Computed values

Compound, Symmetry, Case, Theory, Result, observed
HfTiSnS6, R-3, +1.5% [11-20] uniaxial strain, HSE06+D3, cell parameter a 6.181 Å; lattice constant c 36.07 Å; crystallographic density Dx 4.446 g/cm^3; average distance from each atom to its closest neighbor 2.489 Å; shortest S–X distance (X in the first shell) 2.427 Å; longest S–neighbour distance in the first coordination sphere 2.580 Å, -
RuO4, C2/c, -3% biaxial strain in the (100) plane, r2SCAN+D3(BJ), cell parameter a 9.218 Å; lattice constant b 4.178 Å; lattice constant c 8.022 Å; crystallographic density Dx 3.937 g/cm^3; average distance from each atom to its closest neighbor 1.688 Å; shortest Ru–X distance (X in the first shell) 1.688 Å, "unstrained RuO4 (monoclinic, C2/c): density = 3.29 g/cm³ (298 K)"